Simulation summary

clean tungsten (110) surface, reaction Hf(NEtMe)4 → C12H31HfN4* + H* (by C-H scission; Hf(NEtMe)4 = tetrakis(ethylmethylamido)hafnium) at a full inhibitor layer of aniline (bound by aniline → C6H6N* + ½ H2; 2.0 per nm²), less one molecule per cell,, surface cell area 1.48 nm², p = 10 Pa; transition-state theory on r2SCAN+rVV10 (remark: not checked against measurements; an unconfirmed saddle; assumes that the H is carried off; with estimated vibrations); log₁₀ of the net reaction rate per surface site (s⁻¹) at 150 °C, side reactions ignored: 4.1; log₁₀ of the net reaction rate per surface site (s⁻¹) at 250 °C, side reactions ignored: 4.1; log₁₀ of the net reaction rate per surface site (s⁻¹) at 350 °C, side reactions ignored: 4.0
clean molybdenum (110) surface, reaction SiH3(NiPr2) → SiH2(NiPr2)* + H* (SiH3(NiPr2) = (diisopropylamino)silane) at a full inhibitor layer of (dimethylamino)trimethylsilane (bound by SiMe3(NMe2) → SiC5H14N* + ½ H2; 2.0 per nm²), less one molecule per cell,, surface cell area 1.54 nm², p = 10 Pa; transition-state theory on optB88-vdW//r2SCAN+rVV10 (remark: not checked against measurements; an upper limit; other bonds change too; with estimated vibrations); log₁₀ of the net reaction rate per surface site (s⁻¹) at 150 °C, side reactions ignored: 4.3; log₁₀ of the net reaction rate per surface site (s⁻¹) at 250 °C, side reactions ignored: 4.3; log₁₀ of the net reaction rate per surface site (s⁻¹) at 350 °C, side reactions ignored: 4.3
a-Si3N4 slab terminated by NH2 (4.3 nm⁻²) and NH (4.3 nm⁻²), reaction [C5HF6O2]* + Ru(tmm)(CO)3 → [C5HF6O2]Ru(tmm)(CO)2* + CO (Ru(tmm)(CO)3 = tricarbonyl(trimethylenemethane)ruthenium) at a full inhibitor layer of hexafluoroacetylacetone (enol) (bound by Hhfac + NH2* → C5HO2F6* + NH3; 1.7 per nm²), surface cell area 1.16 nm², p = 10 Pa; transition-state theory on r2SCAN+rVV10 (remark: not checked against measurements; its edge-sharing tetrahedra may be unusually reactive; one patch of a glass that a learned potential made; the slab has a lower form; with estimated vibrations); log₁₀ of the net reaction rate per surface site (s⁻¹) at 150 °C, side reactions ignored: -19.5; log₁₀ of the net reaction rate per surface site (s⁻¹) at 250 °C, side reactions ignored: -15.8; log₁₀ of the net reaction rate per surface site (s⁻¹) at 350 °C, side reactions ignored: -13.3
clean ruthenium (0001) surface, reaction IiPr → C9H15N2* + H* (by C-H scission; IiPr = 1,3-diisopropylimidazol-2-ylidene), surface cell area 1.01 nm², p = 10 Pa; transition-state theory on rev-vdW-DF2//r2SCAN+rVV10 (remark: this method missed its lab check on sticking probabilities; assumes that the H is carried off; crowded by its periodic images); log₁₀ of the net reaction rate per surface site (s⁻¹) at 150 °C, side reactions ignored: 4.3; log₁₀ of the net reaction rate per surface site (s⁻¹) at 250 °C, side reactions ignored: 4.3; log₁₀ of the net reaction rate per surface site (s⁻¹) at 350 °C, side reactions ignored: 4.2; log₁₀ of the net reaction rate per surface site (s⁻¹) at 450 °C, side reactions ignored: 4.2
methyl-terminated amorphous SiO2 with residual OH (2.8 Si-CH3 and 1.4 OH per nm²), a model of SiOCH, reaction O-H* + HfCp2Cl2 → O-Hf(C5H5)2Cl* + HCl (HfCp2Cl2 = dichlorobis(cyclopentadienyl)hafnium), surface cell area 1.45 nm², p = 10 Pa; transition-state theory on HSE06-D3(BJ)//r2SCAN+rVV10 (remark: r2SCAN+rVV10 missed its lab check on sticking probabilities; one patch of a glass that a learned potential made; the slab may have a lower form); log₁₀ of the net reaction rate per surface site (s⁻¹) at 150 °C, side reactions ignored: 1.5; log₁₀ of the net reaction rate per surface site (s⁻¹) at 250 °C, side reactions ignored: 0.7; log₁₀ of the net reaction rate per surface site (s⁻¹) at 350 °C, side reactions ignored: 0.1; log₁₀ of the net reaction rate per surface site (s⁻¹) at 450 °C, side reactions ignored: -0.2
amorphous WO3 with 4.1 OH per nm² (a model of tungsten's native oxide), reaction EtOH → OEt* + H* (by O-H scission; EtOH = ethanol), 1.46 nm² cell, gas at 10 Pa; transition-state theory on r2SCAN+rVV10 (remark: this method missed its lab check on sticking probabilities; one patch of a glass that a learned potential made; the product can fall back, so it assumes a further step that takes 1 s; with estimated vibrations); log₁₀ of the net reaction rate per surface site (s⁻¹) at 150 °C, side reactions ignored: -5.3; log₁₀ of the net reaction rate per surface site (s⁻¹) at 250 °C, side reactions ignored: -6.8; log₁₀ of the net reaction rate per surface site (s⁻¹) at 350 °C, side reactions ignored: -7.9; log₁₀ of the net reaction rate per surface site (s⁻¹) at 450 °C, side reactions ignored: -8.6
clean copper (111) surface, reaction RuO4 → RuO4* (between the inhibitors) at a full inhibitor layer of benzotriazole (bound by benzotriazole → C6H4N3* + ½ H2; 4.7 per nm²), surface cell area 1.48 nm², p = 10 Pa; transition-state theory on r2SCAN+rVV10 (remark: not checked against measurements; from a constrained structure, not a true saddle; the adsorbed precursor is ionized, so this holds only at about one per cell; the inhibitors move aside, over an unknown barrier; the top may be a constrained point on the way into the layer; with estimated vibrations); log₁₀ of the net reaction rate per surface site (s⁻¹) at 150 °C, side reactions ignored: -8.2; log₁₀ of the net reaction rate per surface site (s⁻¹) at 250 °C, side reactions ignored: -6.5; log₁₀ of the net reaction rate per surface site (s⁻¹) at 350 °C, side reactions ignored: -5.3
amorphous Al2O3 with 7.2 OH per nm², reaction O-H* + MoO2Cl2 → O-MoO2Cl* + HCl at a full inhibitor layer of 1-octanethiol (bound by OctSH + OH* → C8H17S* + H2O; 4.5 per nm²), less one molecule per cell,, 1.11 nm² cell, gas at 10 Pa; transition-state theory on r2SCAN+rVV10 (remark: not checked against measurements; one patch of a glass that a learned potential made; the slab has a lower form; with estimated vibrations); log₁₀ of the net reaction rate per surface site (s⁻¹) at 250 °C, side reactions ignored: -0.5; log₁₀ of the net reaction rate per surface site (s⁻¹) at 400 °C, side reactions ignored: -0.5; log₁₀ of the net reaction rate per surface site (s⁻¹) at 550 °C, side reactions ignored: -0.4
OH-covered Cu2O(100) (5.6 bridging OH per nm²), a model for native Cu oxide, reaction OH* + Hacac → acac* + H2O (Hacac = acetylacetone (enol)), surface cell area 1.43 nm², p = 10 Pa; transition-state theory on optB88-vdW//r2SCAN+rVV10 (remark: r2SCAN+rVV10 missed its lab check on sticking probabilities); log₁₀ of the net reaction rate per surface site (s⁻¹) at 150 °C, side reactions ignored: -0.2; log₁₀ of the net reaction rate per surface site (s⁻¹) at 250 °C, side reactions ignored: -0.3; log₁₀ of the net reaction rate per surface site (s⁻¹) at 350 °C, side reactions ignored: -0.3; log₁₀ of the net reaction rate per surface site (s⁻¹) at 450 °C, side reactions ignored: -0.3
amorphous MoO3 with 4.1 OH/nm² (model of the native oxide on Mo), reaction O-H* + Si(nPr)(OMe)3 → O-Si(nPr)(OMe)2* + MeOH (Si(nPr)(OMe)3 = trimethoxy(propyl)silane), surface cell area 1.46 nm², p = 10 Pa; transition-state theory on HSE06-D3(BJ)//r2SCAN+rVV10 (remark: r2SCAN+rVV10 missed its lab check on sticking probabilities; a lower path may exist; one patch of a glass that a learned potential made); log₁₀ of the net reaction rate per surface site (s⁻¹) at 150 °C, side reactions ignored: -3.3; log₁₀ of the net reaction rate per surface site (s⁻¹) at 250 °C, side reactions ignored: -3.4; log₁₀ of the net reaction rate per surface site (s⁻¹) at 350 °C, side reactions ignored: -3.4; log₁₀ of the net reaction rate per surface site (s⁻¹) at 450 °C, side reactions ignored: -3.5
OH-terminated 4H-SiC(0001) (one OH per surface Si atom), reaction O-H* + Ru(EtCp)2 → O-Ru(EtCp)* + EtCpH (Ru(EtCp)2 = bis(ethylcyclopentadienyl)ruthenium), surface cell area 0.98 nm², p = 10 Pa; transition-state theory on r2SCAN+rVV10 (remark: this method missed its lab check on sticking probabilities; a higher saddle may lie on the way; crowded by its periodic images; on the hexagonally stacked one of this polytype's two terraces; the saddle covers only part of the step); log₁₀ of the net reaction rate per surface site (s⁻¹) at 150 °C, side reactions ignored: -26.9; log₁₀ of the net reaction rate per surface site (s⁻¹) at 250 °C, side reactions ignored: -22.1; log₁₀ of the net reaction rate per surface site (s⁻¹) at 350 °C, side reactions ignored: -18.9; log₁₀ of the net reaction rate per surface site (s⁻¹) at 450 °C, side reactions ignored: -16.6
OH-terminated disordered RuO2 layer on Ru(0001) at 3.8 OH/nm², modelling native ruthenium oxide, reaction Hf(NMe2)4 → C8H23HfN4* + H* (by C-H scission; Hf(NMe2)4 = tetrakis(dimethylamido)hafnium) at a full inhibitor layer of acetic acid (bound by AcOH + OH* → C2H3O2* + H2O; 3.8 per nm²), surface cell area 1.57 nm², p = 10 Pa; transition-state theory on rev-vdW-DF2//r2SCAN+rVV10 (remark: not checked against measurements; a product has no bond to the surface, and might desorb; its electronic state is in doubt; one patch of a glass that a learned potential made; the product can fall back, so it assumes a further step that takes 1 s; with estimated vibrations); log₁₀ of the net reaction rate per surface site (s⁻¹) at 150 °C, side reactions ignored: -12.6; log₁₀ of the net reaction rate per surface site (s⁻¹) at 250 °C, side reactions ignored: -13.7; log₁₀ of the net reaction rate per surface site (s⁻¹) at 350 °C, side reactions ignored: -14.5
a-HfO2 (6.7 OH/nm²), reaction O-H* + AlMe2(OiPr) → O-AlMe(OiPr)* + CH4 (AlMe2(OiPr) = isopropoxodimethylaluminium), surface cell area 1.19 nm², p = 10 Pa; transition-state theory on HSE06-D3(BJ)//r2SCAN+rVV10 (remark: r2SCAN+rVV10 missed its lab check on sticking probabilities; includes a rearrangement of the surface; one patch of a glass that a learned potential made; with estimated vibrations); log₁₀ of the net reaction rate per surface site (s⁻¹) at 150 °C, side reactions ignored: 1.3; log₁₀ of the net reaction rate per surface site (s⁻¹) at 250 °C, side reactions ignored: 3.4; log₁₀ of the net reaction rate per surface site (s⁻¹) at 350 °C, side reactions ignored: 4.2; log₁₀ of the net reaction rate per surface site (s⁻¹) at 450 °C, side reactions ignored: 4.3
amorphous Ta2O5 with 4.7 OH per nm², reaction O-H* + HfCp(NMe2)3 → O-Hf(C5H5)(NMe2)2* + HNMe2 (HfCp(NMe2)3 = (cyclopentadienyl)tris(dimethylamido)hafnium), 1.27 nm² cell, gas at 10 Pa; transition-state theory on ωB97M-V//r2SCAN+rVV10 (remark: r2SCAN+rVV10 missed its lab check on sticking probabilities; an upper limit; no saddle was found; one patch of a glass that a learned potential made; the slab has a lower form); log₁₀ of the net reaction rate per surface site (s⁻¹) at 150 °C, side reactions ignored: 4.1; log₁₀ of the net reaction rate per surface site (s⁻¹) at 250 °C, side reactions ignored: 4.1; log₁₀ of the net reaction rate per surface site (s⁻¹) at 350 °C, side reactions ignored: 4.0; log₁₀ of the net reaction rate per surface site (s⁻¹) at 450 °C, side reactions ignored: 4.0
a-TiO2 (4.1 OH/nm²), reaction C4H12NSi* + H2 → C4H13NSi + H* at a full inhibitor layer of bis(dimethylamino)dimethylsilane (bound by SiMe2(NMe2)2 + H* → SiC4H12N* + C2H7N; 2.0 per nm²), surface cell area 1.46 nm², p = 10 Pa; transition-state theory on r2SCAN+rVV10 (remark: this method missed its lab check on layers' densities and losses; one patch of a glass that a learned potential made; the loss may only thin the layer; the saddle covers only part of the step; with estimated vibrations); log₁₀ of the net reaction rate per surface site (s⁻¹) at 150 °C, side reactions ignored: -22.5; log₁₀ of the net reaction rate per surface site (s⁻¹) at 250 °C, side reactions ignored: -17.8; log₁₀ of the net reaction rate per surface site (s⁻¹) at 350 °C, side reactions ignored: -14.7; log₁₀ of the net reaction rate per surface site (s⁻¹) at 450 °C, side reactions ignored: -12.4
H-capped silicon (100)-(2×1) surface, one H on each atom of the dimers, reaction Hf(MeCp)2Me2 → Hf(MeCp)2Me* + Me* (opening one of the surface's Si-Si bonds; Hf(MeCp)2Me2 = dimethylbis(methylcyclopentadienyl)hafnium), surface cell area 1.18 nm², p = 10 Pa; transition-state theory on HSE06-D3(BJ)//r2SCAN+rVV10 (remark: r2SCAN+rVV10 missed its lab check on sticking probabilities; a lower path may exist; a structure isn't fully relaxed; crowded by its periodic images; the product can fall back, so it assumes a further step that takes 1 s; with estimated vibrations); log₁₀ of the net reaction rate per surface site (s⁻¹) at 150 °C, side reactions ignored: -15.4; log₁₀ of the net reaction rate per surface site (s⁻¹) at 250 °C, side reactions ignored: -12.8; log₁₀ of the net reaction rate per surface site (s⁻¹) at 350 °C, side reactions ignored: -11.1; log₁₀ of the net reaction rate per surface site (s⁻¹) at 450 °C, side reactions ignored: -11.1
m-ZrO2(-111) hydroxylated with 4.5 bridging OH nm⁻², reaction [C4H8O]H* + HfCl4 → [C4H8O]HfCl3* + HCl at a full inhibitor layer of butanal (bound by butanal + H* → C4H9O*; 3.0 per nm²), surface cell area 1.33 nm², p = 10 Pa; transition-state theory on rev-vdW-DF2//r2SCAN+rVV10 (remark: not checked against measurements; an unconfirmed saddle; the separated products may be too high; with estimated vibrations); log₁₀ of the net reaction rate per surface site (s⁻¹) at 150 °C, side reactions ignored: 4.2; log₁₀ of the net reaction rate per surface site (s⁻¹) at 250 °C, side reactions ignored: 4.1; log₁₀ of the net reaction rate per surface site (s⁻¹) at 350 °C, side reactions ignored: 4.1
bare TiSi2(001) in the C54 phase, reaction Hf(NMe2)4 → C8H23HfN4* + H* (by C-H scission; Hf(NMe2)4 = tetrakis(dimethylamido)hafnium) at a full inhibitor layer of aniline (bound by aniline → C6H6N* + H*; 4.5 per nm²), less one molecule per cell,, surface cell area 1.57 nm², p = 10 Pa; transition-state theory on optB88-vdW//r2SCAN+rVV10 (remark: not checked against measurements; assumes that the H is carried off; other bonds change too; the inhibitors move aside, over an unknown barrier; the slab has a lower form; with estimated vibrations); log₁₀ of the net reaction rate per surface site (s⁻¹) at 150 °C, side reactions ignored: -18.8; log₁₀ of the net reaction rate per surface site (s⁻¹) at 250 °C, side reactions ignored: -16.6; log₁₀ of the net reaction rate per surface site (s⁻¹) at 350 °C, side reactions ignored: -15.0
clean cobalt (0001) surface, reaction C2H3O2* → CH3* + CO2 at a full inhibitor layer of acetic acid (bound by AcOH → C2H3O2* + ½ H2; 6.8 per nm²), surface cell area 1.47 nm²; transition-state theory on rev-vdW-DF2//r2SCAN+rVV10 (remark: r2SCAN+rVV10 missed its lab check on layers' densities and losses; faster ways of decomposing weren't searched; other bonds change too; with estimated vibrations); log₁₀ of the net reaction rate per surface site (s⁻¹) at 150 °C, side reactions ignored: -12.3; log₁₀ of the net reaction rate per surface site (s⁻¹) at 250 °C, side reactions ignored: -7.4; log₁₀ of the net reaction rate per surface site (s⁻¹) at 350 °C, side reactions ignored: -4.1; log₁₀ of the net reaction rate per surface site (s⁻¹) at 450 °C, side reactions ignored: -1.7
clean iridium (111) surface, reaction aniline → NHPh* + H* (by N-H scission), surface cell area 1.02 nm², p = 10 Pa; transition-state theory on rev-vdW-DF2//r2SCAN+rVV10 (remark: this method missed its lab check on sticking probabilities; assumes that the H is carried off); log₁₀ of the net reaction rate per surface site (s⁻¹) at 150 °C, side reactions ignored: 3.7; log₁₀ of the net reaction rate per surface site (s⁻¹) at 250 °C, side reactions ignored: 4.4; log₁₀ of the net reaction rate per surface site (s⁻¹) at 350 °C, side reactions ignored: 4.3; log₁₀ of the net reaction rate per surface site (s⁻¹) at 450 °C, side reactions ignored: 4.3